First-principles data

| Crystal | Symmetry | Case | Theory | net magnetization [Bohr magnetons per atom] | measured |
|---|---|---|---|---|---|
| Au₂EuKAs₂ | P3̄m1, #164 | - | GGA-PBE | 1.14 | - |
| WReSSe3 | P3m1 | - | r²SCAN | 0.16 | - |
| MnCoCuO₄ | Cmcm, #63 | - | r²SCAN | 0.14 | - |
| L12 GaFe₃ | - | under biaxial strain of -1.5% in the (001) plane | GGA-PBE | 1.72 | - |
| Fe₃CrMn₂O₈ | R3̄m, #166 | - | r²SCAN | 0.57 | MnFe1.5Cr0.5O4 (alloy, spinel, Fd-3m): saturation moment per atom = 0.247 μB |
| Mn₂V₃Ba₅O₁₅ | P3̄m1, #164 | - | PBE+U | 0.36 | - |
| CrCdSe₂ | R3m, #160 | uniaxial strain ∥ [112̄0]: +2%, transverse dimensions constant | GGA-PBEsol | 1.00 | - |
| FeMnLa₂Si₂ | P4̄m2, #115 | - | GGA-PBEsol | 0.31 | - |
| Bi₂In₂Pd₃Co₃ | Pmm2, #25 | - | GGA-PBEsol | 0.26 | - |
| Fe3CoPt3Ni5 | Pmm2 | - | r²SCAN | 1.34 | - |
| NiCoBr₄ | - | sheet | r²SCAN | 0.83 | - |
| Cu₃NiRu₂ | P3̄m1, #164 | - | GGA-PBE | 0.12 | - |
| CoFe₃ | Cmmm, #65 | - | DFT-LDA | 2.28 | CoFe3 (phase not stated): saturation moment per atom = 2.5 μB (approximate peak value of Fe-Co alloys near this composition) |
| Al₂NiTi | Fm3̄m, #225 | - | r²SCAN | 0.49 | - |
| BaCo₂SbBi | P4/nmm, #129 | - | GGA-PBE | 0.00 | - |
| Ag₃MnNi₄ | I4/mmm, #139 | - | WC | 0.66 | - |